HSE06 hybrid DFT predicts that Ga substituting for Ni (next to 3 Co, 3 Cu and 6 Ni) in CoNiCu2 in P3m1 (12.5% Ga) (remark: doubtful: the cell isn't fully relaxed) has an average DOS within approximately ±0.4 eV of the Fermi level of 0.274 states/eV per atom, a near-E<sub>F</sub> spin polarization of -11.92 %, a net magnetic moment of the simulation cell (spin only) of 21.18 μB and a largest on-site spin moment of 2.171 μB.